Calculated properties

Within r2SCAN+rVV10, a C atom (bonded to 3 H and Al; one of 2 alike) of intact adsorbed AlMe2(OiPr) on 4H-SiC(0001) with a monolayer of OH (one on each top Si site) (adsorbed at a surface density of 1.02 × 10¹⁴ per cm²) (remark: an idealized termination) is found to have a d_min(C–H) of 1.09 angstrom, a maximum C–H bond length of 1.10 angstrom, a bonded C–Al distance of 1.96 angstrom and a height above the topmost non-hydrogen atom of the adsorbate-free surface of 2.8 angstrom. A C atom (in C2H6N; bonded to 3 H and N; one of 2 alike) of reacted Sn(NMe2)4 (split into C6H18N3Sn (on Al) and C2H6N (on Al)) on clean Al(111) (adsorbed at a surface density of 0.91 × 10¹⁴ per cm²) was studied in r2SCAN+rVV10 (remark: other products may be lower), where its d_min(C–H) equals 1.09 angstrom, its maximum C–H bond length equals 1.10 angstrom, its bonded C–N distance equals 1.45 angstrom and its height above the topmost non-hydrogen atom of the adsorbate-free surface equals 3.3 angstrom. Within r2SCAN+rVV10, a C atom (in C12H29N3Ta; bonded to 3 H and C; one of 7 alike) of the adsorbed product of the step Ta(NtBu)(NEt2)3 → Ta(NtBu)(NEt2)2* + NEt2* on clean (100)-oriented TiN surface (adsorbed at a surface density of 0.86 × 10¹⁴ per cm²) (remark: the product may have lower forms) is found to have a d_min(C–H) of 1.09 angstrom, a maximum C–H bond length of 1.10 angstrom, a r(C-C) of 1.53 angstrom and a height above the topmost non-hydrogen atom of the adsorbate-free surface of 2.7 angstrom. A surface C atom (bonded to 3 H, and to N of the adsorbate; 2.1 Å above the adsorbate-free surface's top heavy atom) beside reacted SiMe3(NMe2) (split into C3H9Si (on O) and C3H9N (with CH3 from the slab, with no bond to the surface)) on OCH3-terminated α-cristobalite SiO2(101) (4.9 OCH3/nm²) (adsorbed at a surface density of 0.61 × 10¹⁴ per cm²) was studied in r2SCAN+rVV10 (remark: other products may be lower), where its d_min(C–H) equals 1.09 angstrom, its maximum C–H bond length equals 1.11 angstrom and its C–N bond length to the adsorbate equals 1.45 angstrom. A C atom (in C9H24N3Zr; bonded to 3 H and C; one of 3 alike) of the adsorbed product of the step O-H* + Zr(NEtMe)4 → O-Zr(NEtMe)3* + HNEtMe on (0001)-oriented α-Al2O3 with its surface hydroxylated to 15.3 bridging OH per nm² (adsorbed at a surface density of 0.73 × 10¹⁴ per cm²) was studied in r2SCAN+rVV10 (remark: the product may have lower forms), where its d_min(C–H) equals 1.09 angstrom, its maximum C–H bond length equals 1.10 angstrom, its r(C-C) equals 1.53 angstrom and its height above the topmost non-hydrogen atom of the adsorbate-free surface equals 3.2 angstrom. A C atom (in C13H17HfO; bonded to 3 H and O) of reacted Hf(MeCp)2Me(OMe) (split into C13H17ClHfO (with Cl from the slab, with no bond to the surface) and CH3 (on Si)) on Cl/Si(100)-(2×1) (1 ML, one Cl per dimer atom) (adsorbed at a surface density of 0.42 × 10¹⁴ per cm²) was studied in r2SCAN+rVV10 (remark: other products may be lower), where its d_min(C–H) equals 1.09 angstrom, its maximum C–H bond length equals 1.10 angstrom, its bonded C–O distance equals 1.40 angstrom and its height above the topmost non-hydrogen atom of the adsorbate-free surface equals 6.2 angstrom. A C atom (bonded to 2 H and C, and to 3 W of the surface) of intact adsorbed C2H4 on clean W(110) (adsorbed at a surface density of 0.88 × 10¹⁴ per cm²) was studied in r2SCAN+rVV10, where its d_min(C–H) equals 1.10 angstrom, its maximum C–H bond length equals 1.16 angstrom, its r(C-C) equals 1.51 angstrom, its min. C-W bond length (to surface) equals 2.34 angstrom, its d_max(C–W) to the surface equals 2.45 angstrom and its height above the topmost non-hydrogen atom of the adsorbate-free surface equals 1.7 angstrom. Within r2SCAN+rVV10, a C atom (in C6H18N3Ti; bonded to 3 H and N; one of 6 alike) of the adsorbed product of the step O-H* + Ti(NMe2)4 → O-Ti(NMe2)3* + HNMe2 on hydroxylated β-Ga2O3(010) surface with 5.8 terminal and 5.8 bridging OH groups per nm² (adsorbed at a surface density of 0.73 × 10¹⁴ per cm²) (remark: the product may have lower forms) is found to have a d_min(C–H) of 1.09 angstrom, a maximum C–H bond length of 1.10 angstrom, a bonded C–N distance of 1.45 angstrom and a height above the topmost non-hydrogen atom of the adsorbate-free surface of 2.1 angstrom. Within r2SCAN+rVV10, a C atom (in CH3; bonded to 3 H, and to Zn of the surface) of the adsorbed product of the step AlMe3 → AlMe2* + Me* on clean wurtzite ZnO(10-10) (adsorbed at a surface density of 0.75 × 10¹⁴ per cm²) (remark: the product may have lower forms) is found to have a d_min(C–H) of 1.09 angstrom, a maximum C–H bond length of 1.10 angstrom, an adsorbate–surface C–Zn bond length of 1.97 angstrom and a height above the topmost non-hydrogen atom of the adsorbate-free surface of 2.0 angstrom. Within r2SCAN+rVV10, a C atom (in C2H5; bonded to 2 H and C, and to Pd of the surface; one of 2 alike) of reacted AlEt3 (split into C2H5Al (on Pd) and 2 × C2H5 (on Pd)) on bare Pd(111) (coverage 0.95 per nm²) (remark: other products may be lower) is found to have a d_min(C–H) of 1.09 angstrom, a maximum C–H bond length of 1.10 angstrom, a r(C-C) of 1.51 angstrom, an adsorbate–surface C–Pd bond length of 2.05 angstrom and a height above the topmost non-hydrogen atom of the adsorbate-free surface of 2.2 angstrom. Within r2SCAN+rVV10, a C atom (bonded to 2 H and 2 C) of intact adsorbed CpH on clean Rh(111) (adsorbed at a surface density of 1.01 × 10¹⁴ per cm²) is found to have a d_min(C–H) of 1.10 angstrom, a maximum C–H bond length of 1.11 angstrom, a d_min(C–C) of 1.51 angstrom, a longest C–C bond length of 1.53 angstrom and a height above the topmost non-hydrogen atom of the adsorbate-free surface of 2.6 angstrom. Within r2SCAN+rVV10, a C atom (in C4H10AlO; bonded to 3 H and Al) of the adsorbed product of the step AlMe2(OiPr) → AlMe(OiPr)* + Me* on clean Ge(100)-p(2×2) surface with asymmetric dimers (adsorbed at a surface density of 0.78 × 10¹⁴ per cm²) (remark: the product may have lower forms) is found to have a d_min(C–H) of 1.09 angstrom, a maximum C–H bond length of 1.10 angstrom, a bonded C–Al distance of 1.94 angstrom and a height above the topmost non-hydrogen atom of the adsorbate-free surface of 1.6 angstrom. Within r2SCAN+rVV10, a C atom (in C4H10AlO; bonded to 3 H and Al) of the adsorbed product of the step O-H* + AlMe2(OiPr) → O-AlMe(OiPr)* + CH4 on hydroxylated monoclinic ZrO2 (001) facet with 7.5 μ-OH groups per nm² (adsorbed at a surface density of 0.93 × 10¹⁴ per cm²) (remark: the product may have lower forms) is found to have a d_min(C–H) of 1.09 angstrom, a maximum C–H bond length of 1.10 angstrom, a bonded C–Al distance of 1.97 angstrom and a height above the topmost non-hydrogen atom of the adsorbate-free surface of 2.5 angstrom. A C atom (in C6H18HfN3; bonded to 3 H and N; C-N 1.44 Å) of the adsorbed product of the step Hf(NMe2)4 → Hf(NMe2)3* + NMe2* on clean Ta(110) (adsorbed at a surface density of 0.81 × 10¹⁴ per cm²) was studied in r2SCAN+rVV10 (remark: the product may have lower forms), where its d_min(C–H) equals 1.09 angstrom, its maximum C–H bond length equals 1.10 angstrom and its height above the topmost non-hydrogen atom of the adsorbate-free surface equals 4.2 angstrom.